First-principles data

hexagonal SnTe (No. 194), wurtzite starting geometry
functional: OFR2
remark: doubtful: it includes the strain energy of another functional's geometry
energy relative to the NiAs-type phase: 109.5 meV atom⁻¹